DFT results

r²SCAN+rVV10 run on unsupported (10-10) slab of corundum-type α-Ga2O3 (space group R-3c) containing 9 cation layers, indexed on a 5.0 × 5.0 × 13.4 Å cell, bare (remark: not checked against measurements) finished: effective coordination number (ECoN) of cation layer 1, counted from the surface (average of the two surfaces) = 3.8, effective coordination number (ECoN) of cation layer 2, counted from the surface (average of the two surfaces) = 5.25, effective coordination number (ECoN) of cation layer 3, counted from the surface (average of the two surfaces) = 5.55, effective coordination number (ECoN) of cation layer 4, counted from the surface (average of the two surfaces) = 5.6, effective coordination number (ECoN) of cation layer 5, counted from the surface (average of the two surfaces) = 5.8
r²SCAN+rVV10 run on a free-standing (100) film of 6 cation layers cut from cubic (fluorite, Fm-3m) CeO2, with 1 × (O replaced by NH) on each face per 29 Å² cell (remark: not checked against measurements) finished: effective coordination number (ECoN) of cation layer 1, counted from the surface (average of the two surfaces) = 5.6, effective coordination number (ECoN) of cation layer 2, counted from the surface (average of the two surfaces) = 7.7, effective coordination number (ECoN) of cation layer 3, counted from the surface (average of the two surfaces) = 7.9
r²SCAN+rVV10 run on free-standing Al2O3(001) (θ parent phase, C2/m, thickness of 4 cation layers), indexed on a 11.8 × 2.9 × 5.6 Å cell, bare (remark: not checked against measurements; it may have no barrier to the lower form; only metastable) finished: CN_eff (cation layer 1 from the higher-E_vac side) = 4.0, CN_eff (cation layer 2 from the higher-E_vac side) = 4.9, CN_eff (cation layer 3 from the higher-E_vac side) = 4.9, CN_eff (cation layer 4 from the higher-E_vac side) = 4.1